Computed values

IrSb2 (space group P21/c) by Boltzmann equation in r²SCAN => share of the lattice thermal conductivity that is tunnelling between modes at 300 K by the Boltzmann equation in r2SCAN 0.38 %, ratio of the lattice thermal conductivity in r2SCAN at 300 K in the best direction to that in the worst 1.3, lattice thermal conductivity in r2SCAN at 300 K in the worst direction 15.38 W/(m K), mean width of the phonons, as a share of their frequency, in r2SCAN at 300 K 0.2 %, mean lattice thermal conductivity at 300 K by the Boltzmann equation in r2SCAN 18.29 W/(m K)
ZnBeSi2N4 (space group I-4) by Boltzmann equation in r²SCAN => share of the lattice thermal conductivity that is tunnelling between modes at 300 K by the Boltzmann equation in r2SCAN 0.23 %, ratio of the best direction's lattice thermal conductivity to the worst's at 300 K by the Boltzmann equation in r2SCAN 1.25, lattice thermal conductivity in r2SCAN at 300 K in the worst direction 48.9 W/(m K), mean width of the phonons, as a share of their frequency, at 300 K by the Boltzmann equation in r2SCAN 0.35 %, mean lattice thermal conductivity at 300 K by the Boltzmann equation in r2SCAN 53.00 W/(m K)
MgSiAsP (space group I212121) by Boltzmann equation in r²SCAN => share of the lattice thermal conductivity that is tunnelling between modes at 300 K by the Boltzmann equation in r2SCAN 0.62 %, ratio of the best direction's lattice thermal conductivity to the worst's at 300 K by the Boltzmann equation in r2SCAN 1.16, lattice thermal conductivity in its worst direction at 300 K by the Boltzmann equation in r2SCAN 16.45 W/(m K), mean width of the phonons, as a share of their frequency, at 300 K by the Boltzmann equation in r2SCAN 0.59 %, mean lattice thermal conductivity in r2SCAN at 300 K 17.7 W/(m K)
MgSnP2 (space group I-42d) by Boltzmann equation in r²SCAN+rVV10 => share of the lattice thermal conductivity that is tunnelling between modes at 300 K by the Boltzmann equation in r2SCAN 0.71 %, ratio of the best direction's lattice thermal conductivity to the worst's at 300 K by the Boltzmann equation in r2SCAN 1.14, lattice thermal conductivity in its worst direction at 300 K by the Boltzmann equation in r2SCAN 17.86 W/(m K), mean width of the phonons, as a share of their frequency, at 300 K by the Boltzmann equation in r2SCAN 0.75 %, mean lattice thermal conductivity at 300 K by the Boltzmann equation in r2SCAN 18.68 W/(m K), mean lattice thermal conductivity in r2SCAN with dispersion forces at 300 K in grains of 20 nm 3.13 W/(m K)
Ba2MnTe3 (space group Pnma) by Boltzmann equation in r²SCAN => share of the lattice thermal conductivity that is tunnelling between modes at 300 K by the Boltzmann equation in r2SCAN 11.33 %, mean width of the phonons, as a share of their frequency, at 300 K by the Boltzmann equation in r2SCAN 1.53 %
InGeO3 (space group P-31m) by Boltzmann equation in r²SCAN => share of the lattice thermal conductivity that is tunnelling between modes at 300 K by the Boltzmann equation in r2SCAN 1.35 %, ratio of the best direction's lattice thermal conductivity to the worst's at 300 K by the Boltzmann equation in r2SCAN 1.85, lattice thermal conductivity in r2SCAN at 300 K in the worst direction 12.7 W/(m K), mean width of the phonons, as a share of their frequency, at 300 K by the Boltzmann equation in r2SCAN 1.11 %, mean lattice thermal conductivity at 300 K by the Boltzmann equation in r2SCAN 19.90 W/(m K)
SnGeSe2 (space group Pm) by Boltzmann equation in r²SCAN+rVV10 => share of the lattice thermal conductivity that is tunnelling between modes at 300 K by the Boltzmann equation in r2SCAN 8.87 %, mean width of the phonons, as a share of their frequency, at 300 K by the Boltzmann equation in r2SCAN 4.83 %
MnIrBr6 (space group C2/m) by Boltzmann equation in r²SCAN+rVV10 (remark: relaxed again into space group P-31m, with a volume 8% smaller than its try's) => share of the lattice thermal conductivity that is tunnelling between modes at 300 K by the Boltzmann equation in r2SCAN 4.00 %
TlGaO2 (space group Ima2) by Boltzmann equation in r²SCAN => share of the lattice thermal conductivity that is tunnelling between modes at 300 K by the Boltzmann equation in r2SCAN 16.51 %, ratio of the best direction's lattice thermal conductivity to the worst's at 300 K by the Boltzmann equation in r2SCAN 1.06, lattice thermal conductivity in its worst direction at 300 K by the Boltzmann equation in r2SCAN 1.62 W/(m K), mean width of the phonons, as a share of their frequency, at 300 K by the Boltzmann equation in r2SCAN 4.62 %, mean lattice thermal conductivity at 300 K by the Boltzmann equation in r2SCAN 1.66 W/(m K)
monoclinic Y2WO6 by Boltzmann equation in r²SCAN => share of the lattice thermal conductivity that is tunnelling between modes at 300 K by the Boltzmann equation in r2SCAN 11.27 %, ratio of the best direction's lattice thermal conductivity to the worst's at 300 K by the Boltzmann equation in r2SCAN 1.39, lattice thermal conductivity in its worst direction at 300 K by the Boltzmann equation in r2SCAN 4.10 W/(m K), mean width of the phonons, as a share of their frequency, in r2SCAN at 300 K 1.9 %, mean lattice thermal conductivity at 300 K by the Boltzmann equation in r2SCAN 4.73 W/(m K)
YScSe3 (space group Cmcm) by Boltzmann equation in r²SCAN => share of the lattice thermal conductivity that is tunnelling between modes at 300 K by the Boltzmann equation in r2SCAN 10.11 %, ratio of the best direction's lattice thermal conductivity to the worst's at 300 K by the Boltzmann equation in r2SCAN 1.88, lattice thermal conductivity in its worst direction at 300 K by the Boltzmann equation in r2SCAN 1.59 W/(m K), mean width of the phonons, as a share of their frequency, in r2SCAN at 300 K 2.5 %, mean lattice thermal conductivity at 300 K by the Boltzmann equation in r2SCAN 2.07 W/(m K)
AgCuAl2Te4 (space group I-4) by Boltzmann equation in r²SCAN+rVV10 => share of the lattice thermal conductivity that is tunnelling between modes at 300 K by the Boltzmann equation in r2SCAN 2.00 %, ratio of the lattice thermal conductivity in r2SCAN with dispersion forces at 300 K in the best direction to that in the worst 1.23, lattice thermal conductivity in r2SCAN with dispersion forces at 300 K in the worst direction 3.40 W/(m K), mean width of the phonons, as a share of their frequency, in r2SCAN with dispersion forces at 300 K 1.6 %, mean lattice thermal conductivity at 300 K by the Boltzmann equation in r2SCAN 3.92 W/(m K)
PbFCl-type NdOCl by Boltzmann equation in r²SCAN => share of the lattice thermal conductivity that is tunnelling between modes at 300 K by the Boltzmann equation in r2SCAN 2.31 %, ratio of the best direction's lattice thermal conductivity to the worst's at 300 K by the Boltzmann equation in r2SCAN 3.67, lattice thermal conductivity in its worst direction at 300 K by the Boltzmann equation in r2SCAN 2.12 W/(m K), mean width of the phonons, as a share of their frequency, in r2SCAN at 300 K 2.0 %, mean lattice thermal conductivity at 300 K by the Boltzmann equation in r2SCAN 5.89 W/(m K)
SrCu2O2 (space group I41/amd) by Boltzmann equation in r²SCAN => share of the lattice thermal conductivity that is tunnelling between modes at 300 K by the Boltzmann equation in r2SCAN 13.49 %, ratio of the best direction's lattice thermal conductivity to the worst's at 300 K by the Boltzmann equation in r2SCAN 1.10, lattice thermal conductivity in its worst direction at 300 K by the Boltzmann equation in r2SCAN 2.41 W/(m K), mean width of the phonons, as a share of their frequency, at 300 K by the Boltzmann equation in r2SCAN 5.54 %, mean lattice thermal conductivity in r2SCAN at 300 K 2.49 W/(m K)
CdSnP2 chalcopyrite by Boltzmann equation in r²SCAN => share of the lattice thermal conductivity that is tunnelling between modes at 300 K by the Boltzmann equation in r2SCAN 0.60 %, ratio of the best direction's lattice thermal conductivity to the worst's at 300 K by the Boltzmann equation in r2SCAN 1.04, lattice thermal conductivity in its worst direction at 300 K by the Boltzmann equation in r2SCAN 16.98 W/(m K), mean width of the phonons, as a share of their frequency, at 300 K by the Boltzmann equation in r2SCAN 0.48 %, mean lattice thermal conductivity in r2SCAN at 300 K 17.2 W/(m K); vs measured: thermal conductivity 14 W/(m K) (chalcopyrite, 300 K)
PbSc2Te4 (space group C2/m) by Boltzmann equation in r²SCAN+rVV10 => share of the lattice thermal conductivity that is tunnelling between modes at 300 K by the Boltzmann equation in r2SCAN 7.36 %, ratio of the lattice thermal conductivity in r2SCAN with dispersion forces at 300 K in the best direction to that in the worst 1.67, lattice thermal conductivity in r2SCAN with dispersion forces at 300 K in the worst direction 1.01 W/(m K), mean width of the phonons, as a share of their frequency, in r2SCAN with dispersion forces at 300 K 2.9 %, mean lattice thermal conductivity at 300 K by the Boltzmann equation in r2SCAN 1.30 W/(m K)
Li2InAlSe4 (space group I-4) by Boltzmann equation in r²SCAN+rVV10 => share of the lattice thermal conductivity that is tunnelling between modes at 300 K by the Boltzmann equation in r2SCAN 1.00 %, ratio of the best direction's lattice thermal conductivity to the worst's at 300 K by the Boltzmann equation in r2SCAN 1.38, lattice thermal conductivity in its worst direction at 300 K by the Boltzmann equation in r2SCAN 6.03 W/(m K), mean width of the phonons, as a share of their frequency, at 300 K by the Boltzmann equation in r2SCAN 1.10 %, mean lattice thermal conductivity at 300 K by the Boltzmann equation in r2SCAN 6.80 W/(m K)
MgIn2SnAs4 (space group I-42m) by Boltzmann equation in r²SCAN+rVV10 => share of the lattice thermal conductivity that is tunnelling between modes at 300 K by the Boltzmann equation in r2SCAN 0.69 %, ratio of the best direction's lattice thermal conductivity to the worst's at 300 K by the Boltzmann equation in r2SCAN 1.01, lattice thermal conductivity in its worst direction at 300 K by the Boltzmann equation in r2SCAN 12.49 W/(m K), mean width of the phonons, as a share of their frequency, at 300 K by the Boltzmann equation in r2SCAN 0.86 %, mean lattice thermal conductivity in r2SCAN with dispersion forces at 300 K 12.6 W/(m K)
PtVO4 (space group I41md) by Boltzmann equation in r²SCAN => share of the lattice thermal conductivity that is tunnelling between modes at 300 K by the Boltzmann equation in r2SCAN 1.96 %, mean width of the phonons, as a share of their frequency, in r2SCAN at 300 K 1.1 %
BiO2 (space group C2/c) by Boltzmann equation in r²SCAN => share of the lattice thermal conductivity that is tunnelling between modes at 300 K by the Boltzmann equation in r2SCAN 5.70 %, ratio of the best direction's lattice thermal conductivity to the worst's at 300 K by the Boltzmann equation in r2SCAN 1.87, lattice thermal conductivity in its worst direction at 300 K by the Boltzmann equation in r2SCAN 3.42 W/(m K), mean width of the phonons, as a share of their frequency, at 300 K by the Boltzmann equation in r2SCAN 2.17 %, mean lattice thermal conductivity at 300 K by the Boltzmann equation in r2SCAN 4.65 W/(m K), mean lattice thermal conductivity in r2SCAN at 300 K in grains of 20 nm 2.33 W/(m K)
GaAlN2 (space group P3m1) by Boltzmann equation in r²SCAN => share of the lattice thermal conductivity that is tunnelling between modes at 300 K by the Boltzmann equation in r2SCAN 0.00 %, ratio of the best direction's lattice thermal conductivity to the worst's at 300 K by the Boltzmann equation in r2SCAN 1.61, lattice thermal conductivity in its worst direction at 300 K by the Boltzmann equation in r2SCAN 132.65 W/(m K), mean width of the phonons, as a share of their frequency, at 300 K by the Boltzmann equation in r2SCAN 0.30 %, mean lattice thermal conductivity in r2SCAN at 300 K 186.33 W/(m K)
Rb3BP2 (space group C2/c) by Boltzmann equation in r²SCAN => share of the lattice thermal conductivity that is tunnelling between modes at 300 K by the Boltzmann equation in r2SCAN 23.13 %, ratio of the best direction's lattice thermal conductivity to the worst's at 300 K by the Boltzmann equation in r2SCAN 1.63, lattice thermal conductivity in its worst direction at 300 K by the Boltzmann equation in r2SCAN 0.47 W/(m K), mean width of the phonons, as a share of their frequency, at 300 K by the Boltzmann equation in r2SCAN 6.96 %, mean lattice thermal conductivity in r2SCAN at 300 K 0.608 W/(m K)
Cu2HgGeTe2S2 (space group C2) by Boltzmann equation in r²SCAN => share of the lattice thermal conductivity that is tunnelling between modes at 300 K by the Boltzmann equation in r2SCAN 4.72 %, mean width of the phonons, as a share of their frequency, in r2SCAN at 300 K 2.9 %
LiBeSb (space group P63mc) by Boltzmann equation in r²SCAN => share of the lattice thermal conductivity that is tunnelling between modes at 300 K by the Boltzmann equation in r2SCAN 0.90 %, ratio of the best direction's lattice thermal conductivity to the worst's at 300 K by the Boltzmann equation in r2SCAN 1.19, lattice thermal conductivity in its worst direction at 300 K by the Boltzmann equation in r2SCAN 8.87 W/(m K), mean width of the phonons, as a share of their frequency, at 300 K by the Boltzmann equation in r2SCAN 2.18 %, mean lattice thermal conductivity in r2SCAN at 300 K 9.4 W/(m K)